Simulation summary

compound & symmetry & system & theory & remark & result \\
\hline
monoclinic ZrO2 & P21/c & C on O's site next to interstitial H, charge +3, at a 3-fold site of O, C1 symmetry, local vibrational mode: the highest of 5, mainly a stretch of C-H & RPBE at r2SCAN's lattice & - & harmonic wavenumber 3063 cm-1 \\
gaseous Ni(CO)2(NCMe) & - & name: (acetonitrile)dicarbonylnickel & r2SCAN-D4//ωB97X-D3(BJ) & not checked against measurements; the double hybrid and the other functionals disagree & vertical ionization energy 7.42 eV; adiabatic ionization energy 7.17 eV \\